Computed values

O at the coherent Σ3 (112)[11̄0] twin STGB of Mo (bcc), interstitial occupancy, solute areal density of 1.37×10¹⁴ cm⁻² by DFT-r2SCAN => d_min(O-Mo) 2.03 Å, q_Bader(O solute) -1.29 e, extra boundary-normal displacement of the grains compared with the clean boundary (positive = expansion) 0.07 Å